First-principles data

* PbSn (R-3m), -3% uniaxial strain along [1-100], other dimensions held: PET-OMat-S (machine-learned potential) lowest optical phonon frequency at Γ (imaginary shown as negative) 11.85 cm^-1
* monoclinic In₂Ga₂TeSe₅ (Cm, no. 8): rVV10 compression modulus 33 GPa